formula; theory; remark; reaction free energy at 298 K and 1 bar [kJ/mol]; reaction free energy at 500 K and 1 bar [kJ/mol]; reaction free energy at 700 K and 1 bar [kJ/mol]
gas-phase reaction RhCl(PF3)2 + SiH4 → RhH(PF3)2 + SiH3Cl; ωB97M-V//PBE0-D3(BJ); not checked against measurements; -3; -9; -16
gas-phase reaction Hf(OMe)4 + H2O → Hf(OH)(OMe)3 + MeOH; ωB97M-V//PBE0-D3(BJ); not checked against measurements; -6; -16; -28